Simulation summary

| compound | space group | system | functional | remark | result |
|---|---|---|---|---|---|
| HfRuGe | Cc, No. 9 | - | r2SCAN+SOC | - | DOS near E$_{F}$ (about ±0.4 eV) 0.347 states/eV per atom |
| ScPdAuZn | F$\bar{4}$3m, No. 216 | neutral Au$_{Pd}$, 32-atom supercell | AM05 | - | DOS near E$_{F}$ (about ±0.4 eV) 0.482 states/eV per atom |
| La3NiCu3 | C2/m | (100) surface, 10.0 Å film | PET-OMat-S (machine-learned potential) | - | surface energy 0.90 J/m2 |
| HfSbS$_{4}$ | C2/m, No. 12 | free-standing 2D crystal, 2-layer | HSE06+D3(BJ) | doubtful | work function 5.95 eV |
| InGa$_{4}$P$_{4}$As | R3m, No. 160 | (11$\bar{2}$0) surface plane, thickness t = 7.9 Å | HSE | - | IP 5.71 eV |
| Nb$_{2}$W | I4/mmm, No. 139 | (001) surface plane, thickness t = 14.6 Å | r²SCAN | - | work function 3.88 eV |
| strontium iodide | Pbca, No. 61 | (010) surface plane, thickness t = 7.6 Å | r²SCAN | - | IP 6.72 eV |
| LaAg$_{4}$Al$_{2}$ | I4/mmm, No. 139 | - | GGA-PBEsol | - | compression modulus 98 GPa |
| ZrCrB | P4/nmm, No. 129 | (001) surface plane, thickness t = 20.1 Å | GGA-PBEsol | - | work function 3.63 eV |
| CuInCr$_{4}$S$_{8}$ | F$\bar{4}$3m, No. 216 | As$_{S}$ (next to 3 Cr and 1 In), 1 out of 16 | DFT-LDA | doubtful: it includes the strain energy of another functional's geometry | substitution energy 1.95 eV |
| V$_{2}$MoO$_{6}$ | P4$_{2}$/mnm, No. 136 | (100) surface plane, thickness t = 7.0 Å | GGA-PBEsol | - | net magnetization 0.15 Bohr magnetons per atom |
| CuZn$_{2}$GaSe$_{4}$ | R3m, No. 160 | neutral V$_{Ga}$, 32-atom supercell | GGA-PBEsol | - | average outward breathing displacement of the defect's nearest neighbours -0.185 Å; largest host-atom relaxation distance 0.257 Å |
| BaMgCdPAs | Cmc2$_{1}$, No. 36 | - | r²SCAN | - | compression modulus 51 GPa |
| Ca$_{2}$AuGa | Amm2, No. 38 | - | HISS | - | calculated bandgap energy 0.00 eV |
| Cs$_{2}$LaAgI$_{6}$ | P$\bar{3}$m1, No. 164 | (10$\bar{1}$0) surface plane, thickness t = 21.7 Å | GGA-PBEsol | - | electron affinity 2.65 eV |
| Ag$_{4}$SiGeSe$_{2}$Te$_{4}$ | Cm, No. 8 | - | PET-OMAD-S (machine-learned potential) | - | ΔH$_{f}$ -0.05 eV/atom |
| Hf2Zn3 | Cmcm | (001) surface, 6.3 Å film | DFT-LDA | - | work function 4.55 eV |
| β-Ti$_{3}$Au | - | Ni$_{Au}$, with 12.5% nickel | HSE | - | DOS near E$_{F}$ (about ±0.4 eV) 0.706 states/eV per atom |
| Sb$_{3}$Te$_{2}$Se$_{2}$ | C2/m, No. 12 | (001) surface plane, thickness t = 14.3 Å | HSE | doubtful: it includes the strain energy of another functional's geometry | surface energy 0.08 J/m2 |
| ZrRhCuIn | F$\bar{4}$3m, No. 216 | (110) surface plane, thickness t = 9.1 Å | r2SCAN+D3(BJ) | - | work function 4.00 eV |
| Bi3InSb2Te9 | Cm | - | HSE06+D3(BJ) | - | effective mass of electrons 0.39 m_0 |
| Ni7Ge4 | P-6m2 | neutral Ge vacancy (10-fold site), 33-atom cell, Ni-rich | HSE | doubtful: it includes the strain energy of another functional's geometry | energy of formation 1.02 eV |
| Nb$_{4}$Au | C2/m, No. 12 | (100) surface plane, thickness t = 6.7 Å | HSE | - | work function 3.39 eV |
| CsRb$_{4}$Br$_{5}$ | Immm, No. 71 | (001) surface plane, thickness t = 12.2 Å | DFT-LDA | - | calculated bandgap energy 3.53 eV |